Computed values

Within optB88-vdW//rev-vdW-DF2, C2H6 adsorbed on Al/Cu-terminated θ-CuAl2(101) (remark: the same calculation in rev-vdW-DF2 missed its lab check) is found to have an E_ad (negative = bound) of -0.26 eV and a formation energy relative to CH4(g) and H2(g) of 0.46 eV.
a free-standing (001) slab of antipolar orthorhombic (Pbca) ZrO2 with 6 cation layers (indexed on a 10.1 × 5.3 × 5.1 Å cell, bare, doped with 1 Ge for Zr per 53 Å² cell, dopants in the outermost cation layer) was studied in r²SCAN+rVV10 (remark: not checked against measurements), where its avg. effective CN of Ge equals 3.9, its average Ge bond length equals 1.761 Å, its average Bader charge of Ge equals 2.43 e and its avg. bond-vector change (far from dopants) equals 0.02 Å.
A pair made of substitutional beryllium on the gallium site and substitutional beryllium on the gallium site (Be_Ga–Be_Ga) in hexagonal GaN (charge -1, Cs symmetry, local vibrational mode: the 3rd highest of 9, mainly a stretch of N-Be, in a phonon gap) was studied in r²SCAN (remark: its lab check passed, but had no case like this), where its harmonic frequency ω equals 517 cm-1 and its mode wavenumber in the harmonic approximation (one N 1.84 Å from the defect's Be labelled as ¹⁵N rather than ¹⁴N) equals 509 cm-1.
A pair made of substitutional arsenic on the silicon site and substitutional oxygen on the carbon site (As_Si–O_C) in 4H-SiC (P6_3mc, No. 186) (4H polytype, charge +1, Cs symmetry, atom: the defect's O, with 3 Si as neighbours) was studied in r²SCAN, where its ω_E (stiffest axis, all other atoms clamped) equals 544 cm-1, its second-highest vibrational wavenumber from the single-atom partial Hessian (all other atoms frozen) equals 524 cm-1 and its lowest vibrational wavenumber from the single-atom partial Hessian (all other atoms frozen) equals 450 cm-1.
polar o-ZrO2 with 12.5% of the cations replaced by Ga and 3.12% of the O sites left vacant as compensation ((111) film at 0% biaxial strain, one quasi-random Zr28Ga4O62 cell) was studied in LDA (remark: not checked against measurements; the polar phase is strongly distorted), where its ⟨ε^S⟩, static relative permittivity equals 36.4, its out-of-plane static dielectric constant at fixed strain equals 41.1, its average high-frequency dielectric constant ε_∞ equals 5.29, its ε_a at fixed strain (static, long axis) equals 21.3, its κ along b (static, fixed strain) equals 30.9 and its ε_33^S (static, polar axis c) equals 57.1.
Within RPBE//rev-vdW-DF2, the dissociation step *Ru(PF3)5 → *Ru(PF3)4 + *PF3 on O/Ru(0001) with 5.0 O atoms per nm² already on the surface (1.59 nm² cell) (remark: the barrier may be too high, as the path starts above the reactants' lowest state; the clean surface's value is doubtful; further bonds break past the saddle) is found to have a ΔE_TS relative to the clean surface (gas-phase reference for both) of 1.61 eV.
Within r²SCAN, substitutional manganese on the boron site (Mn_B) in cubic BAs is found to have a number of unpaired spins in charge state +1 of 3, a number of unpaired spins in charge state 0 of 4, a number of unpaired spins in charge state -1 of 5, a Mn site-projected magnetic moment inside the PAW augmentation sphere, defect charge +1 of 3.28 μ_B, a Mn site-projected magnetic moment inside the PAW augmentation sphere, defect charge 0 of 3.56 μ_B and a Mn site-projected magnetic moment inside the PAW augmentation sphere, defect charge -1 of 3.84 μ_B.
The ligand transfer F* + NbCl5 → Cl* + NbFCl4, which hands Cl to a top Ga atom (originally bonded to 5 F) on fivefold-coordinated site on GaF3(01-12) (2.01 nm² cell) was studied in r²SCAN+rVV10 (remark: not checked against measurements; the ligand ends on another atom), where its reaction energy at infinite separation of both reactants and products equals -0.46 eV.